First-principles data

| Formula | System | Functional | Remark | Result |
|---|---|---|---|---|
| the aqueous cleavage of the Ge-H bond of GeH(GeH3)(OH)-H (a cluster model of germanium) by HF2⁻ | 3 further explicit waters, etchant at 1 mol/L, direct path with no adduct | PBE0-D3(BJ)/SMD//B3LYP-D4 | this method missed its lab check | free energy of the pre-reaction complex with respect to the isolated reactants at 25 °C 18.6 kJ mol⁻¹; ΔG(separated reactants → TS) at 25 °C for Ge–H rupture accompanied by Ge–F formation and H transfer 115.6 kJ mol⁻¹; Gibbs free energy of the product complex relative to the separated reactants at 25 °C 7.2 kJ mol⁻¹ |
| F⁻ attack on Si(OH)3-C(SiH3)3 (a cluster representing SiC or SiCO) with Si–C cleavage in water | extra explicit waters: 3, etchant: 1 M, mechanism: associative | r²SCAN-D4/SMD//B3LYP-D4 | this method missed its lab check | free energy of the pre-reaction complex with respect to the isolated reactants at 25 °C -3.8 kJ mol⁻¹; G(TS1) − G(separated reactants) for Si–F formation at 25 °C 45.0 kJ mol⁻¹; Gibbs free energy of the intermediate (adduct) relative to the separated reactants at 25 °C 36.4 kJ mol⁻¹; ΔG of TS2 vs. separated reactants (Si–C cleavage + H transfer, 25 °C) 66.6 kJ mol⁻¹; Gibbs free energy of the product complex relative to the separated reactants at 25 °C -55.6 kJ mol⁻¹ |
| cleavage of the Si–O bond in the borosilicate glass model cluster SiF3-OB(OH)2 by aqueous HF | extra explicit waters: 3, etchant: 1 M, mechanism: associative | ωB97M-V/C-PCM//B3LYP-D4 | this method missed its lab check | free energy of the pre-reaction complex with respect to the isolated reactants at 25 °C 32.6 kJ mol⁻¹; free energy of TS1 (Si–F formation with H transfer) relative to the isolated reactants at 25 °C 37.1 kJ mol⁻¹; ΔG of the first intermediate (adduct) vs. separated reactants at 25 °C 6.3 kJ mol⁻¹; G(TS2) − G(separated reactants) for the Si–O bond-forming and H-transfer step at 25 °C 34.2 kJ mol⁻¹; G(INT2, adduct) − G(separated reactants) at 25 °C 15.4 kJ mol⁻¹; free energy of adduct intermediate IM3 with respect to the isolated reactants at 25 °C -2.3 kJ mol⁻¹ |
| aqueous oxidation of the Si-Si bond of SiH(SiH3)2-SiH3 (a cluster model of silicon) by H2O2 with F⁻ | multi-step oxidation pathway, 3 extra explicit waters, 1 mol L⁻¹ pre-associated etchant | ωB97M-V/SMD//B3LYP-D4 | this method missed its lab check | free energy of the pre-reaction complex with respect to the isolated reactants at 25 °C 19.3 kJ mol⁻¹; Gibbs free energy of the intermediate (bond intact) relative to the separated reactants at 25 °C 72.5 kJ mol⁻¹; relative Gibbs energy of TS2 at 25 °C (forming Si-O, breaking Si-Si and O-O, transferring H, separated reactants = 0) 107.3 kJ mol⁻¹; Gibbs free energy of the product complex relative to the separated reactants at 25 °C -458.8 kJ mol⁻¹ |
| oxidation of the silicon model compound Si(SiH3)F2–H at the Si–H bond with AcOOH in water | multistep oxidation in 1 M etchant with 3 extra explicit solvent waters | PBE0-D3(BJ)/SMD//B3LYP-D4 | this method missed its lab check | free energy of the pre-reaction complex with respect to the isolated reactants at 25 °C 26.1 kJ mol⁻¹; free energy of TS1 (Si–O formation with H transfer) relative to the isolated reactants at 25 °C 28.0 kJ mol⁻¹; Gibbs free energy of the intermediate (adduct) relative to the separated reactants at 25 °C 28.4 kJ mol⁻¹; Gibbs free energy of TS2 (H–O formation, Si–H and O–O cleavage, H transfer) relative to the separated reactants at 25 °C 57.3 kJ mol⁻¹; Gibbs free energy of the product complex relative to the separated reactants at 25 °C -438.6 kJ mol⁻¹ |
| Y–O bond cleavage in Y(OH)F(H2O)-OY(OH)2(H2O) (a cluster model of Y2O3) by F⁻ in aqueous solution | plus 3 explicit H2O, etchant conc. 1 M, route beginning with attachment of the incoming group to the metal | ωB97M-V/SMD//B3LYP-D4 | this method missed its lab check; includes the metal's uptake of water; the metal may hold too few waters; forms with a further bridge, which can be much lower, were left out | free energy of the pre-reaction complex with respect to the isolated reactants at 25 °C -33.8 kJ mol⁻¹; G(TS1) − G(separated reactants) for Y–F formation at 25 °C -21.1 kJ mol⁻¹; G_rel of the intermediate after coordination of a new non-water ligand to the metal and before bond cleavage (25 °C, reference: separated reactants) -79.5 kJ mol⁻¹; G_rel(TS2) at 25 °C (Y–O bond rupture, isolated reactants = 0) -34.2 kJ mol⁻¹; Gibbs free energy of the product complex relative to the separated reactants at 25 °C -36.8 kJ mol⁻¹ |
| the aqueous cleavage of the Si-H bond of Si(SiH3)3-H (a cluster model of silicon) by NH2O⁻ | 3 further explicit waters, etchant at 1 mol/L, associative path | DLPNO-CCSD(T)/CBS//B3LYP-D4 plus ωB97M-V/SMD solvation | this method missed its lab check | free energy of the pre-reaction complex with respect to the isolated reactants at 25 °C 30.9 kJ mol⁻¹; G(TS1) − G(separated reactants) for Si–O formation at 25 °C 35.8 kJ mol⁻¹; Gibbs free energy of the intermediate (adduct) relative to the separated reactants at 25 °C 16.7 kJ mol⁻¹; Gibbs free energy ΔG at 25 °C of the second transition state, in which the Si–H bond breaks and hydrogen is transferred, referenced to infinitely separated reactants 90.4 kJ mol⁻¹; Gibbs free energy of the product complex relative to the separated reactants at 25 °C -27.3 kJ mol⁻¹ |
| the aqueous cleavage of the Si-Cl bond of SiCl2(OH)-Cl by HF | 3 further explicit waters, etchant at 1 mol/L, associative path | LC-ωPBE-D3(BJ)/SMD//B3LYP-D4 | this method missed its lab check | free energy of the pre-reaction complex with respect to the isolated reactants at 25 °C 14.7 kJ mol⁻¹; relative Gibbs free energy of TS1 (Si-F bond forming and 2 H transfers, 25 °C, separated reactants set to zero) 49.7 kJ mol⁻¹; Gibbs free energy of the intermediate (adduct) relative to the separated reactants at 25 °C 4.5 kJ mol⁻¹; G_rel(TS2) at 25 °C (Si–Cl bond rupture, isolated reactants = 0) 11.4 kJ mol⁻¹; Gibbs free energy of the product complex relative to the separated reactants at 25 °C -21.4 kJ mol⁻¹ |
| the aqueous cleavage of the Ti-O bond of Ti(OH)3-OTi(OH)3 (a cluster model of TiO2) by H2SO4 | 3 further explicit waters, etchant at 1 mol/L, its parts already together, a path on which the metal first binds the new group | LC-ωPBE-D3(BJ)/SMD//B3LYP-D4 | this method missed its lab check; includes the metal's uptake of water; the metal may hold too few waters; forms with a further bridge, which can be much lower, were left out | free energy of the pre-reaction complex with respect to the isolated reactants at 25 °C -16.9 kJ mol⁻¹; G(TS1) − G(separated reactants) for Ti–O formation at 25 °C 22.0 kJ mol⁻¹; G_rel of the intermediate after coordination of a new non-water ligand to the metal and before bond cleavage (25 °C, reference: separated reactants) -33.3 kJ mol⁻¹; Gibbs free energy of the product complex relative to the separated reactants at 25 °C -19.5 kJ mol⁻¹ |
| the aqueous cleavage of the Si-N bond of Si(CH2SiH3)(OH)2-NHSiH3 (a cluster model of SiCN) by OH⁻ | 3 further explicit waters, etchant at 1 mol/L, associative path | r²SCAN-D4/SMD//B3LYP-D4 | this method missed its lab check | free energy of the pre-reaction complex with respect to the isolated reactants at 25 °C -14.5 kJ mol⁻¹; G(TS1) − G(separated reactants) for Si–O formation at 25 °C 49.4 kJ mol⁻¹; Gibbs free energy of the intermediate (adduct) relative to the separated reactants at 25 °C 28.2 kJ mol⁻¹; Gibbs free energy of TS2 (Si–N bond cleavage with H transfer) relative to the separated reactants at 25 °C 52.1 kJ mol⁻¹; Gibbs free energy of the product complex relative to the separated reactants at 25 °C -46.2 kJ mol⁻¹ |
| H3PO4-induced splitting of GaCl2(H2O)-PH2 (GaP model cluster) at its Ga–P bond under aqueous conditions | plus 3 explicit H2O, etchant conc. 1 M, route beginning with attachment of the incoming group to the metal | ωB97M-V/C-PCM//B3LYP-D4 | this method missed its lab check; includes the metal's uptake of water; the metal may hold too few waters | free energy of the pre-reaction complex with respect to the isolated reactants at 25 °C 0.2 kJ mol⁻¹; G(TS1) − G(separated reactants) for Ga–O formation at 25 °C 35.3 kJ mol⁻¹; relative free energy ΔG of IM1 at 25 °C (bond still intact, new ligand other than water at the metal centre, separated reactants taken as zero) -25.0 kJ mol⁻¹; ΔG‡ of TS2 (2 H transfers) measured from the separated reactants at 25 °C 29.1 kJ mol⁻¹; second-intermediate free energy referenced to the free reactants (bond not yet broken, entering group other than water bonded to the metal, 25 °C) -10.2 kJ mol⁻¹; free energy of the third transition state (Ga-P bond breaking) with respect to the isolated reactants at 25 °C -4.5 kJ mol⁻¹ |
| Si–O bond cleavage in Si(OSiH3)3-OH (a cluster model of SiO2) by F⁻ in aqueous solution | extra explicit waters: 3, etchant: 1 M, mechanism: associative | r²SCAN-D4/SMD//B3LYP-D4 | this method missed its lab check | free energy of the pre-reaction complex with respect to the isolated reactants at 25 °C 13.7 kJ mol⁻¹; G(TS1) − G(separated reactants) for Si–F formation at 25 °C 37.9 kJ mol⁻¹; Gibbs free energy of the intermediate (adduct) relative to the separated reactants at 25 °C 23.2 kJ mol⁻¹; Gibbs free energy of TS2 (Si–O bond cleavage with H transfer) relative to the separated reactants at 25 °C 78.9 kJ mol⁻¹; Gibbs free energy of the product complex relative to the separated reactants at 25 °C 19.9 kJ mol⁻¹ |
| reaction Si(OH)2F-SiH3 + F⁻ (Si-Si cleavage, aqueous, Si cluster model) | extra explicit waters: 3, etchant: 1 M, mechanism: associative | ωB97M-V/SMD//B3LYP-D4 | this method missed its lab check | free energy of the pre-reaction complex with respect to the isolated reactants at 25 °C 14.8 kJ mol⁻¹; G(TS1) − G(separated reactants) for Si–F formation at 25 °C 19.9 kJ mol⁻¹; ΔG of the first intermediate (adduct) vs. separated reactants at 25 °C -1.5 kJ mol⁻¹; relative Gibbs energy of TS2 (Si-Si cleavage, 25 °C, separated reactants = 0) 49.0 kJ mol⁻¹; Gibbs free energy change at 25 °C from the separated reactants to the second intermediate, with the bond broken and a new group bonded to the central atom 26.6 kJ mol⁻¹; Gibbs free energy of the product complex relative to the separated reactants at 25 °C -114.7 kJ mol⁻¹ |
| aqueous cleavage of the Ge-Si bond of GeH2-Si on an edge of a ten-atom cage cut from silicon and capped with H, as on a (100) face, with Si elsewhere (a cluster model of SiGe) by HF | extra explicit H2O: 3, etchant: 1 mol/L, pathway: direct, no adduct | ωB97M-V/C-PCM//B3LYP-D4 | this method missed its lab check | free energy of the pre-reaction complex with respect to the isolated reactants at 25 °C 38.9 kJ mol⁻¹; Gibbs free energy of the transition state (Ge–F formation, Ge–Si cleavage, 4 H transfers) relative to the separated reactants at 25 °C 189.1 kJ mol⁻¹; Gibbs free energy of the product complex relative to the separated reactants at 25 °C 55.1 kJ mol⁻¹ |
| aqueous Ge–N bond scission via acid hydrolysis with H3O⁺ in a Ge(OH)3-NH2 cluster representing the oxidized surface of germanium nitride | extra explicit waters: 3, etchant: 1 M, mechanism: associative | ωB97M-V/C-PCM//B3LYP-D4 | this method missed its lab check | free energy of the pre-reaction complex with respect to the isolated reactants at 25 °C -10.4 kJ mol⁻¹; G(TS1) − G(separated reactants) for Ge–O formation at 25 °C -8.4 kJ mol⁻¹; ΔG of the first intermediate (adduct) vs. separated reactants at 25 °C -28.6 kJ mol⁻¹; G(INT2, adduct) − G(separated reactants) at 25 °C -1.5 kJ mol⁻¹; free energy of the third transition state (Ge-N bond breaking) with respect to the isolated reactants at 25 °C 19.4 kJ mol⁻¹; Gibbs free energy of the product complex relative to the separated reactants at 25 °C -55.2 kJ mol⁻¹ |
| aqueous-phase Si-Si bond-breaking reaction of HF2⁻ with the Si(OH)-Si dimer of a nine-atom Si(100) cage saturated with hydrogen (a cluster model of silicon) | extra explicit waters: 3, etchant: 1 M, mechanism: associative | ωB97M-V/SMD//B3LYP-D4 | this method missed its lab check | free energy of the pre-reaction complex with respect to the isolated reactants at 25 °C 15.4 kJ mol⁻¹; relative Gibbs free energy of TS1 (Si-F bond forming and 2 H transfers, 25 °C, separated reactants set to zero) 49.8 kJ mol⁻¹; ΔG of the first intermediate (adduct) vs. separated reactants at 25 °C 33.9 kJ mol⁻¹; relative Gibbs energy of TS2 (Si-Si cleavage, 25 °C, separated reactants = 0) 39.4 kJ mol⁻¹; Gibbs free energy change at 25 °C from the separated reactants to the second intermediate, with the bond broken and a new group bonded to the central atom 29.9 kJ mol⁻¹; ΔG(TS3, H transfer) vs. separated reactants at 25 °C 42.5 kJ mol⁻¹ |
| HCl-induced splitting of Zr(OH)3-OZr(OH)3 (ZrO2 model cluster) at its Zr–O bond under aqueous conditions | extra explicit H2O: 3, etchant: 1 mol/L, preassociated, pathway: metal binds incoming ligand first | r²SCAN-D4/SMD//B3LYP-D4 | this method missed its lab check; includes the metal's uptake of water; the metal may hold too few waters; forms with a further bridge, which can be much lower, were left out | free energy of the pre-reaction complex with respect to the isolated reactants at 25 °C -92.2 kJ mol⁻¹; G(TS1) − G(separated reactants) for Zr–Cl formation at 25 °C -76.9 kJ mol⁻¹; G_rel of the intermediate after coordination of a new non-water ligand to the metal and before bond cleavage (25 °C, reference: separated reactants) -104.7 kJ mol⁻¹; G_rel(TS2) at 25 °C (Zr–O bond rupture, isolated reactants = 0) -63.0 kJ mol⁻¹; Gibbs free energy of the product complex relative to the separated reactants at 25 °C -76.3 kJ mol⁻¹ |
| Ti(OH)3-NHTi(OH)3 + H2PO4⁻ reaction in water (Ti–N cleavage, cluster model of an oxidized Ti nitride surface) | plus 3 explicit H2O, etchant conc. 1 M, route beginning with attachment of the incoming group to the metal | r²SCAN-D4/SMD//B3LYP-D4 | this method missed its lab check; includes the metal's uptake of water; the metal may hold too few waters; forms with a further bridge, which can be much lower, were left out | free energy of the pre-reaction complex with respect to the isolated reactants at 25 °C -16.2 kJ mol⁻¹; G(TS1) − G(separated reactants) for Ti–O formation at 25 °C -15.4 kJ mol⁻¹; G_rel of the intermediate after coordination of a new non-water ligand to the metal and before bond cleavage (25 °C, reference: separated reactants) -59.9 kJ mol⁻¹; G_rel(TS2) at 25 °C (Ti–N bond rupture, isolated reactants = 0) -37.8 kJ mol⁻¹; Gibbs free energy of the product complex relative to the separated reactants at 25 °C -97.0 kJ mol⁻¹ |
| the aqueous cleavage of the Si-C bond of Si(NH2)3-CH2SiH3 (a cluster model of SiCN) by water | 3 further explicit waters, in pure water, associative path | ωB97M-V/C-PCM//B3LYP-D4 | this method missed its lab check | free energy of the pre-reaction complex with respect to the isolated reactants at 25 °C 20.1 kJ mol⁻¹; G(TS1) − G(separated reactants) for Si–O formation at 25 °C 78.6 kJ mol⁻¹; ΔG of the first intermediate (adduct) vs. separated reactants at 25 °C 5.6 kJ mol⁻¹; relative Gibbs energy of TS2 at 25 °C (forming Si–O bond, 2 H transfers, separated reactants = 0) 97.7 kJ mol⁻¹; G(INT2, adduct) − G(separated reactants) at 25 °C 24.3 kJ mol⁻¹; Gibbs energy of the third transition state relative to the separated reactants (Si-C breaks and H transfer, 25 °C) 115.8 kJ/mol |
| P-O cleavage in PO(OH)2-OPO(OH)2 (cluster model of PSG, etchant: HF, solvent: water) | extra explicit waters: 3, etchant: 1 M, mechanism: associative | ωB97M-V/C-PCM//B3LYP-D4 | this method missed its lab check | free energy of the pre-reaction complex with respect to the isolated reactants at 25 °C -4.7 kJ mol⁻¹; free energy of TS1 (P–F formation with H transfer) relative to the isolated reactants at 25 °C 73.7 kJ mol⁻¹; ΔG of the first intermediate (adduct) vs. separated reactants at 25 °C 44.5 kJ mol⁻¹; G(INT2, adduct) − G(separated reactants) at 25 °C 13.6 kJ mol⁻¹; ΔG‡ for P-O cleavage with H transfer via TS3 measured from the separated reactants at 25 °C 15.7 kJ mol⁻¹; Gibbs free energy of the product complex relative to the separated reactants at 25 °C -38.0 kJ mol⁻¹ |
| aqueous oxidation of the Si-Si bond of SiF-Si at a corner of a ten-atom cage cut from silicon and capped with H, as on a (111) face (a cluster model of silicon) by H2O2 | multistep oxidation in 1 M etchant with 3 extra explicit solvent waters | r²SCAN-D4/SMD//B3LYP-D4 | this method missed its lab check | free energy of the pre-reaction complex with respect to the isolated reactants at 25 °C 28.6 kJ mol⁻¹; Gibbs free energy of the intermediate (adduct) relative to the separated reactants at 25 °C 54.1 kJ mol⁻¹; relative free energy ΔG of transition state 2 (2 H transfers accompanying Si–O formation and rupture of Si–Si and O–O) at 25 °C with the separated reactants taken as zero 42.9 kJ mol⁻¹; Gibbs free energy of the product complex relative to the separated reactants at 25 °C -465.5 kJ mol⁻¹ |
| the aqueous cleavage of the Si-O bond of Si(OH)3-OSi(OH)3 (a cluster model of SiO2) by two HF | 3 further explicit waters, etchant at 1 mol/L, its parts already together, associative path | PBE0-D3(BJ)/SMD//B3LYP-D4 | this method missed its lab check | free energy of the pre-reaction complex with respect to the isolated reactants at 25 °C 13.5 kJ mol⁻¹; G(TS1) − G(separated reactants) for Si–F formation at 25 °C 50.2 kJ mol⁻¹; Gibbs free energy of the intermediate (adduct) relative to the separated reactants at 25 °C 33.0 kJ mol⁻¹; ΔG(TS2, Si–O cleavage + 2 H transfers) vs. separated reactants at 25 °C 44.6 kJ mol⁻¹; Gibbs free energy of the product complex relative to the separated reactants at 25 °C 6.8 kJ mol⁻¹ |
| aqueous cleavage of the Ge-Ge bond of Ge(GeH3)(OH)2-GeH3 (a cluster model of germanium) by water (helped by ethylenediamine) | extra explicit waters: 3, etchant: 1 M, mechanism: associative | PBE0-D3(BJ)/SMD//B3LYP-D4 | this method missed its lab check | free energy of the pre-reaction complex with respect to the isolated reactants at 25 °C 11.1 kJ mol⁻¹; ΔG of the first intermediate (adduct) vs. separated reactants at 25 °C 52.7 kJ mol⁻¹; relative Gibbs energy of TS2 (Ge-Ge cleavage, 25 °C, separated reactants = 0) 79.5 kJ mol⁻¹; Gibbs free energy change at 25 °C from the separated reactants to the second intermediate, with the bond broken and a new group bonded to the central atom 60.3 kJ mol⁻¹; ΔG(TS3, H transfer) vs. separated reactants at 25 °C 83.2 kJ mol⁻¹; Gibbs free energy of the product complex relative to the separated reactants at 25 °C 13.6 kJ mol⁻¹ |
| aqueous cleavage of the Si-O bond of Si(OH)2-O in the ring Si(OH)2O(SiH2O) (a cluster model of strained SiO2) by HF with H3O⁺ | reactants plus 3 explicit H2O, preformed etchant complex conc. 1 M, associative mechanism | PBE0-D3(BJ)/SMD//B3LYP-D4 | this method missed its lab check | free energy of the pre-reaction complex with respect to the isolated reactants at 25 °C 24.5 kJ mol⁻¹; relative Gibbs free energy of TS1 (Si-F bond forming and 2 H transfers, 25 °C, separated reactants set to zero) 36.1 kJ mol⁻¹; Gibbs free energy of the intermediate (adduct) relative to the separated reactants at 25 °C -12.1 kJ mol⁻¹; Gibbs free energy of the product complex relative to the separated reactants at 25 °C -95.4 kJ mol⁻¹ |
| aqueous cleavage of the Si-O bond of Si(OH)3-OAs(OH)2 (a cluster model of arsenic-doped oxide) by F⁻ | extra explicit waters: 3, etchant: 1 M, mechanism: associative | LC-ωPBE-D3(BJ)/SMD//B3LYP-D4 | this method missed its lab check | free energy of the pre-reaction complex with respect to the isolated reactants at 25 °C 13.1 kJ mol⁻¹; G(TS1) − G(separated reactants) for Si–F formation at 25 °C 49.2 kJ mol⁻¹; Gibbs free energy of the intermediate (adduct) relative to the separated reactants at 25 °C 30.7 kJ mol⁻¹; G_rel(TS2) at 25 °C (Si–O bond rupture, isolated reactants = 0) 49.4 kJ mol⁻¹; Gibbs free energy of the product complex relative to the separated reactants at 25 °C 35.1 kJ mol⁻¹ |
| SiH2(OSiH3)–OSiH3 + OH⁻ reaction in water (Si–O cleavage, cluster model of HSQ) | extra explicit waters: 3, etchant: 1 M, mechanism: associative | ωB97M-V/C-PCM//B3LYP-D4 | this method missed its lab check | free energy of the pre-reaction complex with respect to the isolated reactants at 25 °C 44.2 kJ mol⁻¹; free energy of TS1 (Si–O formation with H transfer) relative to the isolated reactants at 25 °C 35.3 kJ mol⁻¹; Gibbs free energy of the intermediate (adduct) relative to the separated reactants at 25 °C -6.0 kJ mol⁻¹; G_rel(TS2) at 25 °C (Si–O bond rupture, isolated reactants = 0) 12.3 kJ mol⁻¹; Gibbs free energy of the product complex relative to the separated reactants at 25 °C -7.9 kJ mol⁻¹ |
| aqueous Si-O scission with HF2⁻ as the etching species (Si(OH)3-OSi(OH)3 cluster for SiO2) | extra explicit waters: 3, etchant: 1 M, mechanism: associative | DLPNO-CCSD(T)/CBS//B3LYP-D4 plus ωB97M-V/SMD solvation | this method missed its lab check | free energy of the pre-reaction complex with respect to the isolated reactants at 25 °C -3.6 kJ mol⁻¹; free energy of TS1 (Si–F formation with H transfer) relative to the isolated reactants at 25 °C 48.0 kJ mol⁻¹; ΔG of the first intermediate (adduct) vs. separated reactants at 25 °C 25.3 kJ mol⁻¹; free energy of the hydrogen-transfer transition state TS2 with respect to the isolated reactants at 25 °C 32.9 kJ mol⁻¹; G(INT2, adduct) − G(separated reactants) at 25 °C 30.2 kJ mol⁻¹; free energy of the third transition state (Si-O bond breaking) with respect to the isolated reactants at 25 °C 38.5 kJ mol⁻¹ |
| aqueous-phase Si–N bond breaking by HF in silicon nitride modeled by the Si(NH2)2F-NHSiH3 cluster | 1 further explicit water, etchant at 1 mol/L, associative path | PBE0-D3(BJ)/SMD//B3LYP-D4 | this method missed its lab check | free energy of the pre-reaction complex with respect to the isolated reactants at 25 °C 12.9 kJ mol⁻¹; G(TS1) − G(separated reactants) for Si–F formation at 25 °C 32.0 kJ mol⁻¹; ΔG of the first intermediate (adduct) vs. separated reactants at 25 °C -52.8 kJ mol⁻¹; ΔG‡ of TS2 (2 H transfers) measured from the separated reactants at 25 °C 21.7 kJ mol⁻¹; G(INT2, adduct) − G(separated reactants) at 25 °C -16.0 kJ mol⁻¹; free energy of the third transition state (Si-N bond breaking) with respect to the isolated reactants at 25 °C -13.8 kJ mol⁻¹ |
| H3PO4-induced splitting of SiF3-OSi(OH)F2 (SiO2 model cluster) at its Si–O bond under aqueous conditions | extra explicit waters: 3, etchant: 1 M, mechanism: associative | PBE0-D3(BJ)/SMD//B3LYP-D4 | this method missed its lab check | free energy of the pre-reaction complex with respect to the isolated reactants at 25 °C 1.1 kJ mol⁻¹; ΔG of the first intermediate (adduct) vs. separated reactants at 25 °C -14.2 kJ mol⁻¹; ΔG‡(TS2) with respect to the separated reactants for Si–O bond formation at 25 °C 14.1 kJ mol⁻¹; G(INT2, adduct) − G(separated reactants) at 25 °C 15.0 kJ mol⁻¹; ΔG‡ for Si-O cleavage with H transfer via TS3 measured from the separated reactants at 25 °C 38.3 kJ mol⁻¹; Gibbs free energy of the product complex relative to the separated reactants at 25 °C 21.2 kJ mol⁻¹ |
| aqueous cleavage of the Ti-N bond of Ti(OOH)(OH)2-NHTi(OH)3 (a cluster model of titanium nitride in peroxide) by OH⁻ | 1 M etchant, +3 explicit H2O, hydrolytic cleavage | r²SCAN-D4/SMD//B3LYP-D4 | this method missed its lab check; includes the metal's uptake of water; the metal may hold too few waters; forms with a further bridge, which can be much lower, were left out | free energy of the pre-reaction complex with respect to the isolated reactants at 25 °C -30.0 kJ mol⁻¹; Gibbs free energy of activation for Ti–N bond cleavage at 25 °C relative to the separated reactants -27.4 kJ mol⁻¹; Gibbs free energy of the product complex relative to the separated reactants at 25 °C -137.7 kJ mol⁻¹ |
| the aqueous oxidation of the Si-H bond of SiH(SiH3)2-H (a cluster model of silicon) by H2O2 with HCl | 3 further explicit waters, etchant at 1 mol/L, its parts already together, one-step oxidation | DLPNO-CCSD(T)/CBS//B3LYP-D4 plus ωB97M-V/SMD solvation | this method missed its lab check | free energy of the pre-reaction complex with respect to the isolated reactants at 25 °C 33.6 kJ mol⁻¹; Gibbs energy of the transition state relative to the separated reactants (Si-O forms, H-O forms, Si-H breaks, O-O breaks and H transfer, 25 °C) 127.6 kJ/mol; Gibbs free energy of the product complex relative to the separated reactants at 25 °C -406.0 kJ mol⁻¹ |
| aqueous Si–F bond cleavage in SiH3-F by H2O with the assistance of HF | extra explicit waters: 3, etchant: 1 M, mechanism: associative | LC-ωPBE-D3(BJ)/SMD//B3LYP-D4 | this method missed its lab check | free energy of the pre-reaction complex with respect to the isolated reactants at 25 °C 27.0 kJ mol⁻¹; Gibbs free energy of the intermediate (adduct) relative to the separated reactants at 25 °C 23.5 kJ mol⁻¹; ΔG(TS2, Si–F cleavage + 5 H transfers) vs. separated reactants at 25 °C 59.8 kJ mol⁻¹; Gibbs free energy of the product complex relative to the separated reactants at 25 °C 45.6 kJ mol⁻¹ |